CCSD(T)//ωB97X-D3(BJ) run on the gas-phase ion-pair formation e⁻ + ZnHCl → ZnH⁺ + Cl⁻ + e⁻ (remark: not checked against measurements) finished: thermochemical threshold energy at 0 K = 8.99 eV